MoYAs3 (P21/m) by r²SCAN → formation energy -0.36 eV per atom
AgSrO2 (C2/m) by DFT-LDA (remark: doubtful: it includes the strain energy of another functional's geometry) → formation energy -1.74 eV per atom
Ge4SSe3 (P21/m), ultrathin sheet, 1L by rVV10 → formation energy -0.17 eV per atom
AgCd2GaO4 (I-42m) by r2SCAN+D3(BJ) (remark: doubtful: it includes the strain energy of another functional's geometry) → formation energy -1.26 eV per atom
PtCo4Ir3 (P4mm) by PET-OMat-S (machine-learned potential) → formation energy 0.07 eV per atom
V2MnBr6 (C2/m), sheet, 1 layer by HSE (remark: not the ground state; doubtful: it includes the strain energy of another functional's geometry) → formation energy -1.53 eV per atom
AlCuW (P3112) by r2SCAN+SOC → formation energy 0.23 eV per atom
Ge5Si (P21) by HSE → formation energy 0.19 eV per atom
Ga2Mo3VC2 (P3m1) by GGA-PBEsol → formation energy -0.30 eV per atom
Pt5IrMo2 (Amm2) by MACE-MPA-0 (machine-learned potential) → formation energy -0.24 eV per atom
CoHfSi3 (Cmmm) by vdW-DF-cx (remark: doubtful: it includes the strain energy of another functional's geometry) → formation energy -0.62 eV per atom
Zr4TiHf3O4 (P3m1) by r²SCAN → formation energy -1.88 eV per atom
Al6CuNi3 (P3m1) by vdW-DF-cx (remark: doubtful: it includes the strain energy of another functional's geometry) → formation energy -0.50 eV per atom
TlGaSe2 (thallium gallium selenide) (I4/mcm) by SevenNet-0 (machine-learned potential) → formation energy -0.58 eV per atom
Cd6Zn3HgSe2Te8 (Pm) by GGA-PBEsol → formation energy -0.38 eV per atom
CuFeO3 (R-3) by MS-PBEl (remark: not the ground state; doubtful: it includes the strain energy of another functional's geometry) → formation energy -0.89 eV per atom